According to r2SCAN+rVV10, La3InS6 in Cmc21 has an upper bound on the polarization switching barrier of 187 meV per atom, an upper bound on the polar well depth of 187 meV per atom, an upper limit of the intrinsic coercive field of 129 MV/cm and an energy difference ΔE (non-polar reference minus polar structure) of 187 meV per atom.
According to r2SCAN, KAgZrSeS2 in P21/m has a mean on-site interatomic force constant (IFC) for K of 26 N/m, a mean on-site interatomic force constant (IFC) for Ag of 74 N/m, a mean on-site interatomic force constant (IFC) for Zr of 150 N/m, a mean on-site interatomic force constant (IFC) for Se of 97 N/m and a mean on-site interatomic force constant (IFC) for S of 112 N/m.